Ti at the Σ7 (0001) twist grain boundary in hcp Ru (most stable site, one solute atom per 1.33 nm²) was studied in DFT (r2SCAN), where its shortest Ti-Ru distance from the solute equals 2.56 Å, its Bader charge of the Ti solute equals 1.45 e and its Voronoi volume of the Ti solute equals 14.3 Å³.